Simulation summary

Experimentally, ZrO2 (phase not stated) has an electronic permittivity of 4.8 (refractive index squared). ZrO2 [Pca21] was studied in DFT-r2SCAN, where its electronic part of the relative permittivity at the r²SCAN level equals 5.04.
Within DFT-r2SCAN, ZrCu2Sr2Se5 [C2/m] is found to have an electronic part of the relative permittivity at the r²SCAN level of 9.56.
Within DFT-r2SCAN, Ba2NdAlO5 [P21] is found to have an electronic part of the relative permittivity at the r²SCAN level of 3.74.
delafossite AlAgO2 [R-3m] was studied in DFT-r2SCAN, where its electronic part of the relative permittivity at the r²SCAN level equals 5.31.
ordered CdSiAs1.5P0.5 [C2] was studied in DFT-r2SCAN, where its electronic part of the relative permittivity at the r²SCAN level equals 10.88.
BiZn2VO6 [P-1] was studied in DFT-r2SCAN, where its electronic part of the relative permittivity at the r²SCAN level equals 4.67.
Within DFT-r2SCAN, ordered CdSn0.5Si0.5As2 [I-4] is found to have an electronic part of the relative permittivity at the r²SCAN level of 12.58.
Within DFT-r2SCAN, ordered Ba0.5Sr0.5PbO3 [Pmn2_1] is found to have an electronic part of the relative permittivity at the r²SCAN level of 6.25.
NbCuK2S4 [Fddd] was studied in DFT-r2SCAN, where its electronic part of the relative permittivity at the r²SCAN level equals 4.42.
Measurements on SrBi2Ta2O9 (Cmc21) find an electronic permittivity of 5.3. Within DFT-r2SCAN, SrBi2Ta2O9 [I4/mmm] is found to have an electronic part of the relative permittivity at the r²SCAN level of 5.46.
Within DFT-r2SCAN, beta-SeO2 [Pmc21] is found to have an electronic part of the relative permittivity at the r²SCAN level of 3.98.
LaBN2 [P-1] was studied in DFT-r2SCAN, where its electronic part of the relative permittivity at the r²SCAN level equals 6.25.
V4Li2O11 [C2/m] was studied in DFT-r2SCAN, where its electronic part of the relative permittivity at the r²SCAN level equals 5.19.
Within DFT-r2SCAN, HgAg2SiSeS3 [Cm] is found to have an electronic part of the relative permittivity at the r²SCAN level of 7.18.
Ga4CdSb4S [R3m] was studied in DFT-r2SCAN, where its electronic part of the relative permittivity at the r²SCAN level equals 12.70.
Sc3TeI7 [P3m1] was studied in DFT-r2SCAN, where its electronic part of the relative permittivity at the r²SCAN level equals 5.50.
Within DFT-r2SCAN, ordered ZnTe0.25Se0.75 [R3m] is found to have an electronic part of the relative permittivity at the r²SCAN level of 6.83.
Within DFT-r2SCAN, Mg2CaN2 [P-3m1] is found to have an electronic part of the relative permittivity at the r²SCAN level of 5.15.
Within DFT-r2SCAN, ordered Mg0.75Cd0.25Te [P-43m] is found to have an electronic part of the relative permittivity at the r²SCAN level of 5.49.
ordered ZnTe0.75S0.25 [P-43m] was studied in DFT-r2SCAN, where its electronic part of the relative permittivity at the r²SCAN level equals 7.31.
Sr3Al2O6 [I4/mmm] was studied in DFT-r2SCAN, where its electronic part of the relative permittivity at the r²SCAN level equals 3.40.
Within DFT-r2SCAN, NbInBa2O6 [Fm-3m] is found to have an electronic part of the relative permittivity at the r²SCAN level of 4.53.
P2H [C2/m] was studied in DFT-r2SCAN, where its electronic part of the relative permittivity at the r²SCAN level equals 6.66.
Within DFT-r2SCAN, Au2O3 [Fdd2] is found to have an electronic part of the relative permittivity at the r²SCAN level of 7.95.